According to GW (G₀W₀@PBE), Ge3SnO8 [P2/m] has a calculated smallest valence-to-conduction band gap at the same k-point of 3.131 eV.